When cubic Ge20Si3 in Pm-3n, #223 is calculated with DFT (r2SCAN), the shear modulus of elasticity is 45 GPa and the E-modulus is 110 GPa.

We ran DFT (r2SCAN) on hexagonal LaNb3O6 in P6_3/mcm, #193 and found that its K0 is 165 GPa.